Simulation summary

We ran r²SCAN+rVV10 with HSE06 band edges on a cobalt aluminide (110)/boron phosphide (110) (zinc blende type) stack and found that its Schottky barrier to the conduction band is 1.13 eV.
We ran r²SCAN with hybrid band edges on the gallium nitride–a-Al₂Be₂O₅ interface (remark: a learned potential made the glass; this method failed a lab check: barrier for electrons) and found that its conduction band offset (Al₂Be₂O₅ minus GaN) is 2.783 eV.
When Fm-3m PrH2(110) on Fd-3m La2Zr2O7(110) is calculated with r²SCAN+rVV10 with HSE06 band edges (remark: this method failed a lab check: a barrier's change between two metals on one substrate; 4f levels left out), the Schottky barrier to the conduction band is 1.21 eV and the Schottky barrier to the valence band is 4.34 eV.
When TaRh3 on InAs(110) is calculated with r²SCAN with HSE06 band edges (remark: this method failed its lab check), the Schottky barrier to the conduction band is -0.26 eV and the Schottky barrier to the valence band is 0.51 eV.
When fcc palladium(110) on an orthorhombic calcium orthostannate (101) substrate is calculated with r²SCAN+rVV10 with HSE06 band edges (remark: this method failed a lab check: a barrier's change between two metals on one substrate), the Schottky barrier to the conduction band is 1.58 eV and the Schottky barrier to the valence band is 2.89 eV.
When a cobalt monosilicide/silicon(001) stack, with segregated Pt is calculated with r²SCAN with HSE06 band edges (remark: this method failed its lab check), the Schottky barrier to the conduction band is 0.77 eV and the Schottky barrier to the valence band is 0.35 eV.
We ran r²SCAN+rVV10 with HSE06 band edges on rhombohedral Ti₅Al₂C₃(0001) on an orthorhombic BaCu₂Se₂(100) substrate (remark: this method failed a lab check: a barrier's change between two metals on one substrate) and found that its Schottky barrier to the conduction band is 0.74 eV and its Schottky barrier to the valence band is 0.95 eV.
When cubic MgAu(110) on a cubic copper niobium sulfide (110) substrate is calculated with r²SCAN+rVV10 with HSE06 band edges (remark: this method failed a lab check: a barrier's change between two metals on one substrate), the Schottky barrier to the conduction band is 0.89 eV and the Schottky barrier to the valence band is 1.69 eV.
We ran HSE06 on Mg_Ga substitutional defect at the interface between Pt(001) and GaAs(001) (sheet concentration of 1.56×10¹⁴ atoms/cm²) (remark: an idealized interface; the same calculation in r2SCAN failed its lab check on Si and Ge) and found that its Schottky barrier height for electrons is 1.27 eV and its SBH for holes is 0.08 eV.
We ran r²SCAN with HSE06 band edges on an YGa/6H-SiC(0001) stack (remark: this method failed its lab check) and found that its Schottky barrier to the conduction band is 0.99 eV and its Schottky barrier to the valence band is 1.92 eV.
We ran r²SCAN with HSE06 band edges on an α-FeSi₂/aluminum arsenide (001) stack (remark: this method failed a lab check: a barrier's change between two contacts on one III–V crystal; this method failed a lab check: a barrier's change between two nitrides or other such compounds on Si or Ge) and found that its Schottky barrier to the conduction band is 0.87 eV and its Schottky barrier to the valence band is 1.13 eV.
We ran r²SCAN+rVV10 with HSE06 band edges on an indium(101)/yttrium orthovanadate (110) (zircon type) stack and found that its Schottky barrier to the conduction band is 0.29 eV.
We ran r²SCAN+rVV10 with HSE06 band edges on a chromium(110)/lanthanum aluminate (101̄4) (rhombohedral perovskite type) stack and found that its Schottky barrier to the conduction band is 1.05 eV.
We ran r²SCAN with HSE06 band edges on a ZrCr₂/F-terminated diamond(111) stack (remark: this method failed its lab check) and found that its Schottky barrier to the conduction band is 0.23 eV and its Schottky barrier to the valence band is 5.06 eV.
When a gadolinium diboride/diamond(001) stack is calculated with r²SCAN with HSE06 band edges (remark: this method failed its lab check; 4f levels left out), the Schottky barrier to the conduction band is 4.07 eV and the Schottky barrier to the valence band is 1.22 eV.
We ran r²SCAN+rVV10 with HSE06 band edges on cubic zirconium dodecaboride (111) on a paraelectric barium aluminate (0001) substrate (remark: this method failed a lab check: a barrier's change between two metals on one substrate) and found that its Schottky barrier to the conduction band is 0.49 eV and its Schottky barrier to the valence band is 5.14 eV.
When hexagonal beryllium(101̄0) on a monoclinic zirconia(111̄) substrate is calculated with r²SCAN+rVV10 with HSE06 band edges (remark: this method failed a lab check: a barrier's change between two metals on one substrate), the Schottky barrier to the conduction band is 1.12 eV and the Schottky barrier to the valence band is 4.08 eV.
When a lithium/cadmium sulfide (0001) stack is calculated with r²SCAN with HSE06 band edges (remark: this method failed a lab check: a barrier's change between two contacts on one III–V crystal; this method failed a lab check: a barrier's change between two nitrides or other such compounds on Si or Ge), the Schottky barrier to the conduction band is -0.29 eV and the Schottky barrier to the valence band is 2.45 eV.
We ran r²SCAN+rVV10 with HSE06 band edges on tetragonal Hf₅Te₄(100) on a rhombohedral zinc metatitanate (101̄4) substrate (remark: this method failed a lab check: a barrier's change between two metals on one substrate) and found that its Schottky barrier to the conduction band is 0.59 eV and its Schottky barrier to the valence band is 4.17 eV.
When Gd on diamond(111) is calculated with r²SCAN with HSE06 band edges (remark: this method failed its lab check; 4f levels left out), the Schottky barrier to the conduction band is 3.94 eV and the Schottky barrier to the valence band is 1.36 eV.
When W(110) on PbF2(110) (fluorite structure) is calculated with r²SCAN+rVV10 with HSE06 band edges, the Schottky barrier to the conduction band is 2.35 eV.
We ran r²SCAN with HSE06 band edges on a VNi₂/zinc oxide (0001̄) stack (remark: this method failed its lab check) and found that its Schottky barrier to the conduction band is 0.19 eV and its Schottky barrier to the valence band is 2.31 eV.
When the indium arsenide–a-Be₀.₆Ge₀.₄O₁.₂N₀.₁₃ interface is calculated with r²SCAN with hybrid band edges (remark: a learned potential made the glass; this method failed its lab check), the conduction band offset (Be₀.₆Ge₀.₄O₁.₂N₀.₁₃ minus InAs) is 2.622 eV and the valence band offset (barrier for holes from InAs into Be₀.₆Ge₀.₄O₁.₂N₀.₁₃) is 3.079 eV.
When RuO2 on AlP(001) is calculated with r²SCAN with HSE06 band edges (remark: this method failed a lab check: a barrier's change between two contacts on one III–V crystal; this method failed a lab check: a barrier's change between two nitrides or other such compounds on Si or Ge), the Schottky barrier to the conduction band is 1.17 eV and the Schottky barrier to the valence band is 1.09 eV.